We ran RPA@PBEsol on Fe2PdAl3 (space group No. 164) (remark: doubtful: it includes the strain energy of another functional's geometry) and found that its energy of mixing ΔE_mix (reference states: FeAl and PdAl, both in space group Pm-3m) is 23.77 meV/atom.